Simulation summary

LAK on r²SCAN geometries run on low-density a-InGaZnO₄ (ρ = 4.75 g/cm³), O atom (bonded to 1 In and 3 Zn; 3.09 Å from the defect) at an O vacancy (charge 0; the missing O was bonded to 1 Ga and 2 Zn; nearest metals Ga at 1.5 Å, Zn at 1.7 Å, Zn at 2.8 Å, In at 3.1 Å and Ga at 3.6 Å) (remark: such values missed their lab check; a learned potential made the glass) finished: quadrupole coupling C_Q of ¹⁷O = -1.99 MHz